Formula	Space group	System	Functional	Remark	Result
Mg2HfO4	C2/m	-	DFT-r2SCAN	-	high-frequency relative permittivity 3.20; ionic dielectric constant 9.89; RI 1.79; birefringence magnitude 0.182; reflectance R (hν < Eg) 0.080; high-frequency polarizability α∞ 9.02 Å³ per formula unit
In2Sn2O7	Fd-3m	holes	r²SCAN with spin–orbit coupling	The undoped crystal's own electrons and holes change the coefficient by 10 μV/K or more up to 10¹⁸ per cm³ at 900 K, and the second set's often at heavier doping and lower temperature too. Those values hang on the gap, and on giving electrons and holes the same relaxation time. r2SCAN usually makes a gap too narrow. HSE06 gives these bands a gap of 1.96 eV	Seebeck coefficient S at T = 900 K and doping concentration 1e+18 cm⁻³ 664 μV K⁻¹; Seebeck coefficient S at T = 900 K and doping concentration 1e+19 cm⁻³ 602 μV K⁻¹; Seebeck coefficient S at T = 900 K and doping concentration 1e+20 cm⁻³ 406 μV K⁻¹; Seebeck coefficient S at T = 900 K and doping concentration 1e+21 cm⁻³ 213 μV K⁻¹
Al2GaN3	Cc	-	DFT-r2SCAN	-	RMS atomic displacement (Ga, a axis, 298 K) 0.056 Å; RMS atomic displacement (Ga, b axis, 298 K) 0.056 Å; root-mean-square displacement of gallium along the c axis at 298 K 0.057 Å; RMS atomic displacement (Al, a axis, 298 K) 0.056 Å; RMS atomic displacement (Al, b axis, 298 K) 0.056 Å; root-mean-square displacement of aluminum along the c axis at 298 K 0.057 Å
Li2VO6P	Pna21	valence-band holes	HSE06 with spin–orbit coupling	The holes are so heavy that they may hop rather than move in bands, which the calculation assumes	Seebeck coefficient S at T = 600 K and doping concentration 1e+18 cm⁻³ 811 μV K⁻¹; Seebeck coefficient S at T = 600 K and doping concentration 1e+19 cm⁻³ 612 μV K⁻¹; Seebeck coefficient S at T = 600 K and doping concentration 1e+20 cm⁻³ 414 μV K⁻¹; Seebeck coefficient S at T = 600 K and doping concentration 1e+21 cm⁻³ 216 μV K⁻¹
RbScS2	R-3m	-	DFT-r2SCAN	-	ν of the strongest IR band 210 1/cm; infrared intensity IIR of the strongest IR-active phonon 1734 km/mol; total integrated IR intensity 2035 km/mol; highest polar longitudinal optical phonon frequency 369 1/cm
cubic perovskite BaLiH3	-	-	DFT-r2SCAN	-	ν of the strongest IR band 591 1/cm; infrared intensity IIR of the strongest IR-active phonon 10490 km/mol; total integrated IR intensity 10906 km/mol; highest polar longitudinal optical phonon frequency 992 1/cm
orthorhombic VBiO4	-	CB electrons	HSE06 with spin–orbit coupling	-	Seebeck coefficient S at room temperature and doping concentration 1e+18 cm⁻³ -707 μV K⁻¹; Seebeck coefficient S at room temperature and doping concentration 1e+19 cm⁻³ -509 μV K⁻¹; Seebeck coefficient S at room temperature and doping concentration 1e+20 cm⁻³ -314 μV K⁻¹; Seebeck coefficient S at room temperature and doping concentration 1e+21 cm⁻³ -143 μV K⁻¹
C14H14Cu2I2N4	P-1	-	r²SCAN+rVV10	-	average vibrational frequency of the copper atoms 135 1/cm; average vibrational frequency of the carbon atoms 856 1/cm; average vibrational frequency of the nitrogen atoms 730 1/cm; average vibrational frequency of the hydrogen atoms 1669 1/cm; average vibrational frequency of the iodine atoms 69 1/cm
Ca3Sr2Sb4	P21/c	CB electrons	r²SCAN with spin–orbit coupling	The undoped crystal's own electrons and holes change the coefficient by 10 μV/K or more up to 10¹⁸ per cm³ at 300 K, up to 10²⁰ at 600 K and up to 10²⁰ at 900 K, and the second set's often at heavier doping and lower temperature too. Those values hang on the gap, and on giving electrons and holes the same relaxation time. r2SCAN usually makes a gap too narrow. HSE06 gives these bands a gap of 0.52 eV	(S²σ/τ)_max at room temperature 44 ×10¹⁰ W/(m K² s); (S²σ/τ)_max at T = 600 K 60 ×10¹⁰ W/(m K² s); (S²σ/τ)_max at T = 900 K 63 ×10¹⁰ W/(m K² s)
Ir2AlSr6O12	C2/m	-	DFT-r2SCAN	-	mean vibrational frequency 299 1/cm; ΘD from the first moment of the phonon DOS 573 K; largest phonon DOS gap 21 1/cm; zero-point vibrational energy 55.6 meV/atom; heat capacity per unit mass at constant volume and 298 K 0.381 J/(g K)
Nb3LaO9	C2/m	-	DFT-r2SCAN	has imaginary modes; without LO-TO splitting	highest optical phonon frequency at Γ 948 1/cm
Zr2NiRuBi2	I-42d	-	DFT-r2SCAN	-	NLO coefficient d_powder 140 pm/V; max. d_SHG (all polarizations parallel) 191 pm/V; Miller δ 0.022 pm/V
ordered MgTe0.5Se0.5	P3m1	-	r²SCAN+rVV10 and r²SCAN	-	average ħω_LO 39 meV
VLaOS2	C2/m	-	DFT-r2SCAN	-	enthalpy of formation -2.37 eV/atom
SnO	Pca21	-	r²SCAN+rVV10 and r²SCAN	-	average ħω_LO 55 meV
Hg2GeSe4	I-4	-	r²SCAN and r²SCAN+rVV10	-	static k value 17.2